compound & method & result \\
\hline
copper Σ5(210) boundary with an interstitial carbon impurity at site #1 & r²SCAN & grain boundary segregation energy per defect -0.8 eV; grain boundary energy per unit area 0.11 J/m^2; excess free volume 0.507 Å; specific GB resistivity γ 0.635 fΩ m² \\
Ru(21-30) GB with S_Ru at the expanded site & r²SCAN (CP2K, on a learned potential's structure, mesh ang: 28, transmission mesh ang: 130) & specific GB resistivity γ 0.961 fΩ m² \\